diffusion of the pair of substitutional P and a vacancy on Al sites along the Σ5 (210)[001] symmetric tilt grain boundary in L12 Al3Sc
functional: r2SCAN
remark: not checked against measurements
segregation energy from the same defect in bulk Al3Sc (negative if bound): -1.68 eV

diffusion of the interstitial N along the coincidence interface of Al3Sc(111) with Ta-terminated WC-type TaN(0001), matched at 1:4 surface cells, rotated by 0°, TaN strained by -1.6% and -1.6%
functional: RPBE
remark: the same calculation in r2SCAN missed its lab check; an idealized interface
segregation energy from the same defect in bulk Al3Sc (negative if bound): -0.35 eV